Fe(C$_{11}$H$_{16}$N)$_2$ crystal, molecular crystal, P21212, Z = 2 (primitive cell)
functional: r2SCAN-D4//rev-vdW-DF2
remark: the same calculation in rev-vdW-DF2 missed its lab check on differences between like compounds
static sublimation energy without vibrational contributions: 118.8 kJ mol⁻¹
molar sublimation enthalpy Δ_subH_m(298 K): 115.3 kJ mol⁻¹
change in D4 dispersion energy on sublimation (static, gas minus crystal): 83.3 kJ mol⁻¹

the sublimation 1/3 Ag3(C5BrF6N2)3(s) → AgBrC5F6N2(g) (C5BrF6N2 has SMILES FC(F)(F)c1n[n-]c(C(F)(F)F)c1Br), molecular crystal, space group Pbca, 8 formula units per primitive cell
functional: rev-vdW-DF2
remark: this method missed its lab check on differences between like compounds; this functional's sublimation energies depend on the pseudopotentials
static sublimation energy without vibrational contributions: 255.0 kJ mol⁻¹
ΔH$_{subl}$ at 298 K (est., static energy less 2RT): 250.0 kJ mol⁻¹

sublimation Zn4(C5H9O2)4(Et)4(s) → Zn4(C5H9O2)4(Et)4(g) (C5H9O2 has SMILES [O-]CC1CCCO1), molecular solid, space group: I41/a, formula units per primitive cell: 2
functional: r2SCAN+rVV10//rev-vdW-DF2
remark: the same calculation in rev-vdW-DF2 missed its lab check on differences between like compounds
static sublimation energy without vibrational contributions: 194.9 kJ mol⁻¹
molar sublimation enthalpy Δ_subH_m(298 K): 193.6 kJ mol⁻¹

solid Y(C17H29)2(BH4) (C17H29 has SMILES CC(C)(C)c1cc(C(C)(C)C)[c-](C(C)(C)C)c1), molecular crystal, space group C2/c, 2 formula units per primitive cell, hypothetical packing copied from the Tm analogue
functional: r2SCAN+rVV10//rev-vdW-DF2
remark: the same calculation in rev-vdW-DF2 missed its lab check on differences between like compounds
static sublimation energy without vibrational contributions: 165.1 kJ mol⁻¹
ΔH$_{subl}$ at 298 K (est., static energy less 2RT): 160.1 kJ mol⁻¹

solid BNH3F3, molecular crystal, space group Pbca, 8 formula units per primitive cell
functional: r2SCAN+rVV10//rev-vdW-DF2
remark: the same calculation in rev-vdW-DF2 missed its lab check on differences between like compounds; the molecule's bonding changes as it leaves the crystal
static sublimation energy without vibrational contributions: 132.0 kJ mol⁻¹
molar sublimation enthalpy Δ_subH_m(298 K): 125.9 kJ mol⁻¹

the sublimation Cu3(C4H2F3N2)3(s) → Cu3(C4H2F3N2)3(g) (C4H2F3N2 has SMILES FC(F)(F)c1cc[n-]n1), molecular crystal, space group P21/c, 8 formula units per primitive cell
functional: PBE0-D4//rev-vdW-DF2
remark: the same calculation in rev-vdW-DF2 missed its lab check on differences between like compounds
static sublimation energy without vibrational contributions: 163.7 kJ mol⁻¹
ΔH$_{subl}$ at 298 K (est., static energy less 2RT): 158.8 kJ mol⁻¹
change in D4 dispersion energy on sublimation (static, gas minus crystal): 172.6 kJ mol⁻¹

solid Cu(tmeda)(C6F12O3) (C6F12O3 has SMILES [O-]C(OC([O-])(C(F)(F)F)C(F)(F)F)(C(F)(F)F)C(F)(F)F), molecular crystal, P1, Z = 2 (primitive cell)
functional: r2SCAN-D4//rev-vdW-DF2
remark: the same calculation in rev-vdW-DF2 missed its lab check on differences between like compounds
static sublimation energy without vibrational contributions: 140.6 kJ mol⁻¹
ΔH$_{subl}$ at 298 K (est., static energy less 2RT): 135.7 kJ mol⁻¹
change in D4 dispersion energy on sublimation (static, gas minus crystal): 62.0 kJ mol⁻¹

solid Lu(C8H17N2)3 (C8H17N2 has SMILES CC[N-]C(C)=NC(C)(C)C), molecular crystal, space group P21/c, 4 formula units per primitive cell, hypothetical packing copied from the Gd analogue
functional: rev-vdW-DF2
remark: this method missed its lab check on differences between like compounds; this functional's sublimation energies depend on the pseudopotentials
static sublimation energy without vibrational contributions: 149.4 kJ mol⁻¹
ΔH$_{subl}$ at 298 K (est., static energy less 2RT): 144.4 kJ mol⁻¹
static sublimation energy without molecular relaxation: 160.5 kJ mol⁻¹
energy of the gas-phase optimised molecule relative to the isolated molecule in its crystal conformation: -11.1 kJ mol⁻¹

solid Mo(hfac)3, molecular solid, space group: P$\bar{3}$, formula units per primitive cell: 6
functional: rev-vdW-DF2
remark: this method missed its lab check on differences between like compounds; this functional's sublimation energies depend on the pseudopotentials
static sublimation energy without vibrational contributions: 125.3 kJ mol⁻¹
ΔH$_{subl}$ at 298 K (est., static energy less 2RT): 120.3 kJ mol⁻¹
static sublimation energy without molecular relaxation: 130.4 kJ mol⁻¹
energy of the gas-phase optimised molecule relative to the isolated molecule in its crystal conformation: -5.2 kJ mol⁻¹

solid Cr(C5H7O3)3 (C5H7O3 has SMILES COC(=O)C=C(C)[O-]), molecular crystal, space group P-1, 2 formula units per primitive cell, hypothetical packing copied from the Al analogue
functional: r2SCAN-D4//rev-vdW-DF2
remark: the same calculation in rev-vdW-DF2 missed its lab check on differences between like compounds
static sublimation energy without vibrational contributions: 134.8 kJ mol⁻¹
molar sublimation enthalpy Δ_subH_m(298 K): 129.7 kJ mol⁻¹
change in D4 dispersion energy on sublimation (static, gas minus crystal): 80.0 kJ mol⁻¹

solid Os(C20H28) (C20H28 has SMILES CC(C)(C)C([c-]1cccc1)C([c-]1cccc1)C(C)(C)C), molecular crystal, space group Pbca, 8 formula units per primitive cell, hypothetical packing copied from the Ru analogue
functional: r2SCAN+rVV10//rev-vdW-DF2
remark: the same calculation in rev-vdW-DF2 missed its lab check on differences between like compounds
static sublimation energy without vibrational contributions: 137.3 kJ mol⁻¹
ΔH$_{subl}$ at 298 K (est., static energy less 2RT): 132.3 kJ mol⁻¹

the sublimation 1/2 Mg2(C8H11N2)2(tBu)2(s) → MgC12H20N2(g) (C8H11N2 has SMILES CC(C)N=Cc1ccc[n-]1), molecular crystal, space group P-1, 1 formula unit per primitive cell
functional: PBE0-D4//rev-vdW-DF2
remark: the same calculation in rev-vdW-DF2 missed its lab check on differences between like compounds
static sublimation energy without vibrational contributions: 133.8 kJ mol⁻¹
molar sublimation enthalpy Δ_subH_m(298 K): 129.7 kJ mol⁻¹

sublimation Ca2(C9H21N2O)2(hmds)2(s) → Ca2(C9H21N2O)2(hmds)2(g) (C9H21N2O has SMILES CCC([O-])(CN(C)C)CN(C)C), molecular crystal, space group Pbca, 4 formula units per primitive cell, hypothetical packing copied from the Sr analogue
functional: r2SCAN+rVV10//rev-vdW-DF2
remark: the same calculation in rev-vdW-DF2 missed its lab check on differences between like compounds
static sublimation energy without vibrational contributions: 201.7 kJ mol⁻¹
ΔH$_{subl}$ at 298 K (est., static energy less 2RT): 196.8 kJ mol⁻¹

solid Fe2(acac)3(hfac)2, molecular crystal, space group P-1, 2 formula units per primitive cell, an ordered model of a disordered crystal
functional: r2SCAN+rVV10//rev-vdW-DF2
remark: the same calculation in rev-vdW-DF2 missed its lab check on differences between like compounds
static sublimation energy without vibrational contributions: 185.8 kJ mol⁻¹
ΔH$_{subl}$ at 298 K (est., static energy less 2RT): 180.8 kJ mol⁻¹

solid Cr(C14H17)2 (C14H17 has SMILES Cc1cc2c(C)c(C)c(C)c(C)c2[cH-]1), molecular solid, space group: C2/c, formula units per primitive cell: 2
functional: r2SCAN+rVV10//rev-vdW-DF2
remark: the same calculation in rev-vdW-DF2 missed its lab check on differences between like compounds
static sublimation energy without vibrational contributions: 162.3 kJ mol⁻¹
ΔH$_{subl}$ at 298 K (est., static energy less 2RT): 157.4 kJ mol⁻¹

sublimation Ti2(C7H17N2O)2(OiPr)6(s) → Ti2(C7H17N2O)2(OiPr)6(g) (C7H17N2O has SMILES CN(C)CC([O-])CN(C)C), hypothetical molecular crystal isostructural with the Zr analogue, space group C2/c, 4 f.u. per primitive cell, ordered approximation to a disordered crystal
functional: r2SCAN-D4//rev-vdW-DF2
remark: the same calculation in rev-vdW-DF2 missed its lab check on differences between like compounds; the molecule's bonding changes as it leaves the crystal
static sublimation energy without vibrational contributions: 132.4 kJ mol⁻¹
ΔH$_{subl}$ at 298 K (est., static energy less 2RT): 127.5 kJ mol⁻¹
change in D4 dispersion energy on sublimation (static, gas minus crystal): 117.3 kJ mol⁻¹

the sublimation 1/2 Zn2(C9H20N3)2(hmds)2(s) → ZnC15H38N4Si2(g) (C9H20N3 has SMILES CCN(CC)C(=[N-])N(CC)CC), molecular crystal, space group P-1, 2 formula units per primitive cell
functional: rev-vdW-DF2
remark: this method missed its lab check on differences between like compounds; this functional's sublimation energies depend on the pseudopotentials
static sublimation energy without vibrational contributions: 184.0 kJ mol⁻¹
ΔH$_{subl}$ at 298 K (est., static energy less 2RT): 179.1 kJ mol⁻¹

the sublimation Pb2(hmds)2(OiPr)2(s) → Pb2(hmds)2(OiPr)2(g), molecular crystal, space group P-1, 1 formula unit per primitive cell
functional: r2SCAN-D4//rev-vdW-DF2
remark: the same calculation in rev-vdW-DF2 missed its lab check on differences between like compounds
static sublimation energy without vibrational contributions: 134.3 kJ mol⁻¹
molar sublimation enthalpy Δ_subH_m(298 K): 132.0 kJ mol⁻¹
change in D4 dispersion energy on sublimation (static, gas minus crystal): 101.0 kJ mol⁻¹

sublimation Zn4(C4H10NO)4(Me)4(s) → Zn4(C4H10NO)4(Me)4(g) (C4H10NO has SMILES CCN([O-])CC), molecular solid, space group: P21/c, formula units per primitive cell: 4
functional: r2SCAN-D4//rev-vdW-DF2
remark: the same calculation in rev-vdW-DF2 missed its lab check on differences between like compounds
static sublimation energy without vibrational contributions: 143.0 kJ mol⁻¹
ΔH$_{subl}$ at 298 K (est., static energy less 2RT): 138.0 kJ mol⁻¹
change in D4 dispersion energy on sublimation (static, gas minus crystal): 99.0 kJ mol⁻¹

solid Fe(C5H4tBu)(P5), molecular solid, space group: Pnma, formula units per primitive cell: 12
functional: PBE0-D4//rev-vdW-DF2
remark: the same calculation in rev-vdW-DF2 missed its lab check on differences between like compounds
static sublimation energy without vibrational contributions: 111.6 kJ mol⁻¹
ΔH$_{subl}$ at 298 K (est., static energy less 2RT): 106.7 kJ mol⁻¹
change in D4 dispersion energy on sublimation (static, gas minus crystal): 120.4 kJ mol⁻¹

solid CaMg(hmds)4, molecular crystal, space group P-1, 2 formula units per primitive cell, an ordered model of a disordered crystal
functional: r2SCAN+rVV10//rev-vdW-DF2
remark: the same calculation in rev-vdW-DF2 missed its lab check on differences between like compounds
static sublimation energy without vibrational contributions: 172.3 kJ mol⁻¹
ΔH$_{subl}$ at 298 K (est., static energy less 2RT): 167.4 kJ mol⁻¹

solid Fe(C6H6NO2)3 (C6H6NO2 has SMILES CC(=O)C(C#N)=C(C)[O-]), molecular solid, space group: P21/c, formula units per primitive cell: 8
functional: r2SCAN-D4//rev-vdW-DF2
remark: the same calculation in rev-vdW-DF2 missed its lab check on differences between like compounds
static sublimation energy without vibrational contributions: 172.0 kJ mol⁻¹
ΔH$_{subl}$ at 298 K (est., static energy less 2RT): 167.1 kJ mol⁻¹
change in D4 dispersion energy on sublimation (static, gas minus crystal): 91.3 kJ mol⁻¹